[PBEsol] CaMgF₄, slab model of the (001) surface, about 8 Å thick (on the ordered crystal's own axes), with Br for the outermost F: calculated band gap = 4.51 eV
[r2SCAN] AgCuSn in I4/mmm, (100) surface, 4.1 Å film: calculated band gap = 0.00 eV
[PBEsol] HfTi₃Bi₂P₂(112̄0) surface in P3m1, trigonal, 5.5 Å film: calculated band gap = 0.00 eV
[r2SCAN+SOC] Ti₃MoC₃N(112̄0) surface in R3m, rhombohedral, 7.6 Å film: calculated band gap = 0.00 eV
[LDA] CaMn2Sb2 in P-3m1, (11-20) surface, 6.3 Å film (remark: not the ground state): calculated band gap = 0.00 eV
[r2SCAN] BaPd₂GeAs(100) surface in I4/mmm, tetragonal, 6.6 Å film: calculated band gap = 0.00 eV
[HSE06] Y₂ZnSn(001) surface in P2₁/m, monoclinic, 7.9 Å film: calculated band gap = 0.00 eV
[PBEsol+DMFT] Co₃PtAl₄ in Im3̄m, cubic: calculated band gap = 0.00 eV
[HSE06] MgGa₂GeN₄(100) surface in I4̄2m, tetragonal, 6.9 Å film: calculated band gap = 0.72 eV
[HSE06] AgAl in P4/mmm, tetragonal: calculated band gap = 0.00 eV
[HSEsol] Sr₂Ag₂Ge in C2/c, monoclinic: calculated band gap = 0.00 eV
[HSE12] Ca₃Mg₃In₂Ga(101̄0) surface in P6̄2m, hexagonal, 6.9 Å film: calculated band gap = 0.00 eV
[HSE06] Rb2AuCl in R-3m, (10-10) surface, 8.1 Å film: calculated band gap = 1.28 eV
[TPSS] Cu4Al2InBS8 in C2: calculated band gap = 1.40 eV
[r2SCAN] BaSrZnP₂(110) surface in Cmc2₁, orthorhombic, 8.2 Å film: calculated band gap = 1.47 eV
[v2-sregTM] Ag₂TlAsS₄(100) surface in I222, orthorhombic, 10.0 Å film (remark: doubtful: the cells may differ in a second way, such as a distortion that only some of them made, so their differences needn't come from the stated change): calculated band gap = 1.15 eV